According to HSE06, interstitial Ni in α-Ga2O3 (space group R-3c) (charge +2, 2 unpaired electrons) has a Ni–O interatomic distance (6 closest O neighbours) of 2.02 angstrom, a Ni–O bond-stretching stiffness for each of the 6 O atoms closest to Ni of 5.6 eV/Å², a Ni–Ga interatomic distance (2 closest Ga neighbours) of 2.33 angstrom and a Ni–Ga bond-stretching stiffness for each of the 2 Ga atoms closest to Ni of 8.4 eV/Å².